DFT results

DFT-r2SCAN predicts that a P-on-N substitution (P(N)) in hexagonal InN has a shortest P–In bond length, q = 0 of 2.41 Å and a distance of the P atom from the lattice site, charge 0 of 0.03 Å.